Computed values

clean (0001) facet of Ru, reaction Ru(tmm)(CO)3 → Ru(tmm)(CO)2* + CO* (Ru(tmm)(CO)3 = tricarbonyl(trimethylenemethane)ruthenium) at a full inhibitor layer of 1,3-dimethylimidazol-2-ylidene (bound by IMe → C5H7N2* + ½ H2; 3.8 per nm²), A = 1.57 nm², P = 10 Pa / transition-state theory on rev-vdW-DF2//r2SCAN+rVV10 (remark: not checked against measurements; from a constrained structure, not a true saddle; with estimated vibrations) / log10 of the rate constant of the reaction from the adsorbed state in s⁻¹ (250 °C) -28.1
OH-terminated amorphous SiO2 (4.1 OH nm⁻²), reaction [C2H3O2]* + Zr(NMe2)4 → NMe2* + [C2H3O2]Zr(NMe2)3 (Zr(NMe2)4 = tetrakis(dimethylamido)zirconium) at a full inhibitor layer of acetic acid (bound by AcOH + OH* → C2H3O2* + H2O; 3.4 per nm²), less one molecule per cell,, A = 1.45 nm², P = 10 Pa / transition-state theory on HSE06-D3(BJ)//r2SCAN+rVV10 (remark: not checked against measurements; an unconfirmed saddle; one patch of a glass that a learned potential made; the slab has a lower form; with estimated vibrations) / log10 of the rate constant of the reaction from the adsorbed state in s⁻¹ (250 °C) 9.3
bare Mo(110), reaction PhPO3H2 → C6H6O3P* + H* (by C-H scission; PhPO3H2 = phenylphosphonic acid), 1.12 nm² cell, gas at 10 Pa / transition-state theory on rev-vdW-DF2//r2SCAN+rVV10 (remark: this method missed its lab check on sticking probabilities; with estimated vibrations) / log10 of the rate constant of the reaction from the adsorbed state in s⁻¹ (250 °C) 6.1
bare Cu(111), reaction [C4H9S]* + HfCp(NMe2)3 → NMe2* + [C4H9S]Hf(C5H5)(NMe2)2* (HfCp(NMe2)3 = (cyclopentadienyl)tris(dimethylamido)hafnium) at a full inhibitor layer of diethyl sulfide (bound by Et2S → C4H9S* + ½ H2; 2.7 per nm²), 1.48 nm² cell, gas at 10 Pa / transition-state theory on optB88-vdW//r2SCAN+rVV10 (remark: not checked against measurements; an unconfirmed saddle; with estimated vibrations) / log10 of the rate constant of the reaction from the adsorbed state in s⁻¹ (250 °C) -7.0